shorted FeCAP made of (001)-oriented Pca21 Hf0.5Zr0.5O2 and Mo(110) electrodes, 8 cation planes thick, ordered alloy, bcc Mo strained to fit the film, abrupt single-domain model, polarization counted from cubic fluorite, with Nb in place of all the outermost cations and 1/2 O added for each outermost cation at its top interface, polarized toward the top interface, planes counted from the interface that the polarization points away from by r2SCAN+rVV10 (remark: not checked against measurements) => cation ⟨q_Bader⟩ in cation layer 1 2.45 e, cation ⟨q_Bader⟩ in cation layer 2 2.67 e, cation ⟨q_Bader⟩ in cation layer 3 2.67 e, cation ⟨q_Bader⟩ in cation layer 4 2.67 e, cation ⟨q_Bader⟩ in cation layer 5 2.67 e, cation ⟨q_Bader⟩ in cation layer 6 2.67 e